Calculated properties

InGa3Se4 (P3m1), Pb at the In position (Pb_{In}), 1-in-4 replacement by PBE+D3(BJ) (remark: doubtful: the moment doesn't fit the electron count, so bands are partly filled on this k-mesh) => net μ_spin per cell 0.667 μ_B, maximum atom-resolved spin moment 0.104 μ_B
Si7Ge6Sn (Cm), neutral interstitial H atom (H_{i}), supercell of 42 atoms by HSE06 (remark: doubtful) => net μ_spin per cell 1 μ_B
WMoSe2Te2 (P3m1), neutral Mo vacancy, 24-atom cell by PBE+D3(BJ) (remark: doubtful: the moment doesn't fit the electron count, so bands are partly filled on this k-mesh) => net μ_spin per cell 0.742 μ_B, maximum atom-resolved spin moment 0.077 μ_B
rocksalt magnesium oxide, F at the O position (F_{O}), doped with 6.25% fluorine by r2SCAN (remark: doubtful) => net μ_spin per cell 0.343 μ_B, maximum atom-resolved spin moment 0.007 μ_B
Ca2Mg4AsN3 (P1), Na substituting for Ca (5-fold site), 1 in 6 by PBE (remark: doubtful) => net μ_spin per cell 0.333 μ_B, maximum atom-resolved spin moment 0.056 μ_B
barium selenide (I4/mmm), neutral vacant Se site (Va_{Se}), -0.75% biaxial strain in the (001) plane, 32-atom supercell by LDA (remark: doubtful: a missing or small moment may come from starting with too little spin, or none) => net μ_spin per cell 0.000 μ_B, maximum atom-resolved spin moment 0.000 μ_B
CsReO4 (Fddd), W substituting for Re, 1 in 4 by MS2 => net μ_spin per cell 1 μ_B, maximum atom-resolved spin moment 0.164 μ_B
GaAlP2 (P3m1), Sn at the P position (Sn_{P}) (next to 3 Al and 1 Ga), 1-in-18 replacement by LDA (remark: doubtful) => net μ_spin per cell 0.058 μ_B, maximum atom-resolved spin moment 0.008 μ_B